Computed values

crystal, case, method, remark, result
"indium zinc oxide (amorphous, 1 In per 5 Zn)", "O atom (bonded to 4 Zn; 3.28 Å from the defect) at an O vacancy holding one H (charge +1; as H on metal; the missing O was bonded to 1 In and 3 Zn; nearest metals In at 2.0 Å, Zn at 2.1 Å, Zn at 2.3 Å, Zn at 3.1 Å and Zn at 3.2 Å)", DFT (r2SCAN), such values missed their lab check; a learned potential made the glass, nuclear quadrupole coupling constant C_Q of ¹⁷O 4.37 MHz; EFG asymmetry parameter η 0.30
(0001) face of beta-Si3N4 carrying 6.0 NH2 sites and 6.0 NH sites per nm², "band of the antisymmetric Si-N stretch of NH bonded to two Si (one mode per cell) at the reacting site before the step N-H* + Si(nPr)Cl3 → N-Si(nPr)Cl2* + HCl, cell covering 1.5 square nanometres", rev-vdW-DF2, -, average length of the bonds undergoing the stretching vibration 1.718 Å
bixbyite In2O3, "complex formed by interstitial O and a Zr-on-In substitution, charge -1, on the In site with 6 O at 2.13 to 2.23 Å, atom: In with 7 O at 2.14 to 2.58 Å, 2.1 Å from the defect", DFT (r2SCAN), -, QTAIM atomic charge of In in the ground state 1.96 e; defect-induced change in the Bader charge on indium 0.03 e
"hydroxylated α-cristobalite SiO2(101) (single silanols, 4.9 OH/nm²)", "O atom (bonded to C and Ga; accepting 2 H bonds from O) of intact adsorbed GaMe2(OiPr), surface coverage 0.61 nm⁻²", r2SCAN+rVV10, -, oxygen–carbon bond length 1.45 Å; oxygen–gallium bond length 1.91 Å; length of the shortest hydrogen bond accepted from O (H to acceptor) 1.63 Å; vertical offset Δz from the highest non-H atom of the pre-adsorption surface 1.4 Å